DLPNO-CCSD(T)/CBS//B3LYP-D4 plus ωB97M-V/SMD solvation run on the aqueous cleavage of the Si-Ge bond of SiH(OH)2-GeH3 (a cluster model of SiGe) by HF, 3 further explicit waters, etchant at 1 mol/L, associative path (remark: this method missed its lab check; in ωB97M-V/SMD it lies below a neighboring minimum, so is no barrier from that side) finished: Gibbs energy ΔG of transition state 3 (hydrogen transfer step) with respect to infinitely separated reactants at 25 °C = 33.5 kJ/mol
rev-vdW-DF2 on r2SCAN+rVV10 geometries run on single Mo atom on suspended graphene with a one-ring pore (six C atoms removed) and O substituted at its 6 rim sites (remark: not checked against measurements) finished: permeation barrier across the sheet, referenced to the landing site = 0.05 eV, through-sheet diffusion barrier from the deepest site = 2.22 eV
DFT (LDA) run on wurtzite GaN with Mg on 12.5% of the cation sites and Hf on 12.5% of the cation sites, stress-free, one quasi-random Ga36Mg6Hf6N48 cell (remark: the same calculation in r2SCAN+rVV10 missed its lab check) finished: ion-clamped dielectric constant perpendicular to c = 5.89, ε_zz^∞ (z ∥ c) = 6.17
rev-vdW-DF2 run on SiH2F* → SiHF* + H* on the Si-terminated NbSi2(10-12) surface (remark: not checked against measurements; the surface itself rearranges) finished: Δ_rE for separately adsorbed species = -0.44 eV
rev-vdW-DF2//r2SCAN+rVV10 run on a-Si3N4 slab terminated by NH2 (4.3 nm⁻²) and NH (4.3 nm⁻²), reaction N-H* + AlHMe2 → N-AlHMe* + CH4 (AlHMe2 = hydridodimethylaluminium), 1.16 nm² cell (remark: not checked against measurements; its edge-sharing tetrahedra may be unusually reactive; one patch of a glass that a learned potential made; the slab has a lower form) finished: reaction energy before product desorption, relative to the separated reactants = -2.01 eV, ΔE, separated reactants → separated products = -1.84 eV, energy cost of desorbing the volatile by-product = 0.17 eV
DFT-r2SCAN run on cubic Al (Fm-3m, cubic), H–H interstitial–interstitial complex, 108-site supercell, 1.99 Å apart, sharing 2 host neighbours, each H beside 4 Al (remark: not checked against measurements) finished: pair binding energy (positive when binding is favorable) = 0.091 eV
r2SCAN-D4//ωB97X-D3(BJ) run on electron-impact cracking of Bi(NH2)3 gas to Bi(NH2)2⁺ + NH2 + 2e⁻ (remark: not checked against measurements) finished: 0 K thermochemical threshold energy = 8.92 eV
DFT-HSE06 run on Y_Si in the Ru(0001)/a-SiO2/Ru(0001) stack with 1.1 excess O per nm², 2.6 Å from the electrode's outer plane at interface 1, at a site bonded to 4 O, 10.5×10¹³ per cm² (remark: one site in one model; run without spin) finished: defect-to-electrode electron transfer (Bader charge analysis) = -0.26, q_B(Y), the net Bader charge = 2.21 e
RPBE ΔSCF on r2SCAN+rVV10 geometries run on bare Mo(110), O atom (bonded to C, and to Mo of the surface) of intact adsorbed RuCpEt(CO)2, coverage 0.89 per nm² (remark: not checked against measurements) finished: core-level O 1s binding-energy shift (relative to O bonded to C in gaseous RuCpEt(CO)2, after adding the adsorbate-free surface's work function) = -3.28 eV
r2SCAN+rVV10 on r2SCAN geometries run on Na interstitial in a-Zn2SiO4, charge +1, mean over cells (remark: not checked against measurements; a learned potential made the glass; may be too low, as a lower state was found) finished: overall barrier to travel 10 Å from the most stable position = 1.94 eV
r2SCAN+rVV10 run on a single P adatom on bare TiN(100) (remark: not checked against measurements; the program warned about an electronic state) finished: energy of adsorption from the free atom (negative for stable adsorption) = -3.767 eV
optB88-vdW//rev-vdW-DF2 run on Al(C2H5)I2* → Al(C2H5)I* + I* on the Al-terminated Al3Ta(110) surface (remark: the same calculation in rev-vdW-DF2 missed its lab check) finished: E_TS − E_IS, with the adsorbed reactant as initial state = 0.29 eV, E_TS relative to the gas-phase reactant = -1.95 eV
ωB97X-D3(BJ) run on gaseous InMe(tBu)⁺, singlet, cation of: (tert-butyl)(methyl)indium finished: shortest central atom–ligand distance d(In–C) = 2.090 angstrom, longest In(center)–C(ligand) distance = 2.130 angstrom, carbon–indium–carbon angle = 180 °
r2SCAN+rVV10 run on pseudomorphic Fe film on Mo(100), 2 monolayers (remark: the slab's magnetism may be an artefact) finished: electron work function = 3.54 eV, closest film–substrate contact to Mo, first film layer = 2.68 angstrom, net atomic charge from Bader analysis, per first-layer atom = -0.13 e, absolute value of the Hirshfeld-projected spin moment per atom, top layer = 3.19 Bohr magnetons, first moment of the top layer's d-projected DOS relative to E_F = -1.45 eV
harmonic transition-state theory on RPBE//rev-vdW-DF2 run on reaction cyclo[CH(SiCl3)CHCHCHCH]* → cyclo[CH(SiCl2)CHCHCHCH]* + Cl* on Ni/Si-terminated NiSi(010) (axes b < a < c) finished: log10(k_1/s⁻¹), forward step, T = 200 °C = -3.4, log10(k_1/s⁻¹), forward step, T = 300 °C = -0.5, log10(k_1/s⁻¹), forward step, T = 400 °C = 1.6, lg(k_rev/s⁻¹) at 300 °C, site-normalised, unit coverages = -5.3, log10 of the probability of reaction per surface impingement from the gas at 300 °C = -13.6
one-shot HSE06 on r2SCAN+rVV10 orbitals and geometries run on a free-standing (100) film of 8 cation layers cut from tetragonal (P42/nmc) ZrO2, indexed on a 3.6 × 3.6 × 5.2 Å cell, with 1 × (3 O replaced by 2 N) on each face per 37 Å² cell (remark: not checked against measurements; it may have no barrier to the lower form; only metastable; the k-mesh can miss a band edge) finished: average ionization potential of the two surfaces = 6.25 eV, electron affinity χ (two-surface average) = 1.57 eV, theoretical energy band gap (counting any surface states) = 4.7 eV